Computed values

crystal & space group & case & method & result \\
\hline
ilmenite-type sodium niobate & R-3 & - & PBE & G$_{VRH}$ 37.84 GPa; Young's modulus (Voigt–Reuss–Hill average) 97.49 GPa; elastic constant C$_{11}$ 191.4 GPa; elastic constant C$_{12}$ 91.37 GPa; elastic constant C$_{13}$ 26.49 GPa; elastic constant C$_{33}$ 92.89 GPa \\
molybdenum trisulfide & P4/ncc & - & HSE06@PBE & calculated band gap 1.60 eV \\
HfMoC & Pnma & $\mathrm{Hf_{i}}$ (q = 0) defect, supercell of 24 atoms & AM05 & mean density of states in a window of roughly ±0.4 eV centred on E$_{F}$ 0.478 states/eV per atom \\
Ti$_{2}$MnFe$_{9}$N$_{3}$ & P-3m1 & - & MACE-MPA-0 (machine-learned potential) & volume 10.7 A^3/atom \\